- wurtzite GaN [P63mc], N on Ga's site, charge +3, spin 1/2, about Cs symmetry, nucleus: Ga with 4 N at 1.93 to 1.95 Å, 1.95 Å from the atom with the most spin: PBEsol on HSE06 geometries quadrupole coupling eQVzz/h of ⁶⁹Ga 10.2 MHz, net spin on the atom (in its Voronoi cell) 0.001 electrons